Simulation summary

At the MACE-MPA-0 (machine-learned potential) level, Cu3Al5 [Pm] (+2% uniaxial strain along [100]) shows an energy relative to the unstrained structure of 1.364 meV per atom and a uniaxial stress σ (positive in tension) of 1.489 GPa. According to SevenNet-0 (machine-learned potential), cubic antiperovskite Na<sub>3</sub>OI (-1.2% (001) biaxial strain) has an energy relative to the unstrained structure of 1.339 meV per atom and an average of the two in-plane principal stresses (tension taken as positive) of -0.869 GPa. At the rev-vdW-DF2 level, h-BN [P63/mmc] (+3% biaxial strain in the (0001) plane, other dimensions held) shows an energy relative to the unstrained structure of 49.79 meV per atom and an average of the two in-plane principal stresses (tension taken as positive) of 28.11 GPa. According to DFT (PBEsol), lead tin telluride (PbSnTe<sub>2</sub>) [P4/mmm] (+1.6% axial strain in the [001] direction) has an energy relative to the unstrained structure of 3.086 meV per atom and a uniaxial stress σ (positive in tension) of 1.870 GPa. According to PET-OMat-S (machine-learned potential), hafnium tungsten carbide (Hf<sub>2</sub>W<sub>2</sub>C<sub>3</sub>) [R-3m] (under uniaxial strain of +1.5% in the [0001] direction, other dimensions fixed) has an energy relative to the unstrained structure of 3.278 meV per atom and a uniaxial stress σ (positive in tension) of 5.559 GPa. At the PET-OMat-S (machine-learned potential) level, lead mercury magnesium telluride (Pb<sub>3</sub>HgMgTe<sub>5</sub>) [R3m] (+0.8% axial strain in the [0001] direction) shows an energy relative to the unstrained structure of 0.210 meV per atom and a uniaxial stress σ (positive in tension) of 0.268 GPa. At the r2SCAN meta-GGA level, In<sub>8</sub>P<sub>7</sub>As [R3] (-2.4% axial strain in the [0001] direction) shows an energy relative to the unstrained structure of 4.223 meV per atom and a uniaxial stress σ (positive in tension) of -2.327 GPa. At the r2SCAN meta-GGA level, rock-salt PbS (+1.2% axial strain in the [001] direction) shows an energy relative to the unstrained structure of 1.548 meV per atom and a uniaxial stress σ (positive in tension) of 1.567 GPa. According to DFT (PBEsol), In6P5Sb [Cm] (+1% uniaxial strain along [100], other dimensions held) has an energy relative to the unstrained structure of 0.757 meV per atom and a uniaxial stress σ (positive in tension) of 0.897 GPa. According to PET-MAD-S 1.6 (machine-learned potential), Ge<sub>5</sub>Si [P3m1] (-2% (0001) biaxial strain) has an energy relative to the unstrained structure of 8.991 meV per atom and an average of the two in-plane principal stresses (tension taken as positive) of -3.321 GPa. At the PET-OMat-S (machine-learned potential) level, Ga<sub>5</sub>PAs<sub>4</sub> [R3m] (+1.5% (0001) biaxial strain, out-of-plane dimension fixed) shows an energy relative to the unstrained structure of 5.050 meV per atom and an average of the two in-plane principal stresses (tension taken as positive) of 2.215 GPa. According to EAM (force field), Ti2W5 [Fmmm] (-0.75% uniaxial strain along [001]) has an energy relative to the unstrained structure of 0.897 meV per atom and a uniaxial stress σ (positive in tension) of -2.324 GPa. According to MACE-MPA-0 (machine-learned potential), titanium tantalum silicide (Ti<sub>3</sub>TaSi<sub>4</sub>) [Pmmm] (-2.4% axial strain in the [001] direction) has an energy relative to the unstrained structure of 3.179 meV per atom and a uniaxial stress σ (positive in tension) of -2.717 GPa. At the MACE-MPA-0 (machine-learned potential) level, a free-standing 2D crystal of W<sub>2</sub>S<sub>3</sub>Se (uniaxial ε = +1% along the shortest lattice translation) shows an energy relative to the unstrained structure of 1.160 meV per atom and a uniaxial stress (tension positive) of 1.239 N/m. According to PBE+D3(BJ), chalcopyrite CuTlSe<sub>2</sub> (-0.75% (001) biaxial strain) has an energy relative to the unstrained structure of 0.444 meV per atom and an average of the two in-plane principal stresses (tension taken as positive) of -0.371 GPa. According to DFT (PBEsol), hafnium zirconium niobium oxide (HfZr<sub>2</sub>NbO<sub>8</sub>) [P-4m2] (-1.5% (110) biaxial strain) has an energy relative to the unstrained structure of 7.019 meV per atom and an average of the two in-plane principal stresses (tension taken as positive) of -6.839 GPa.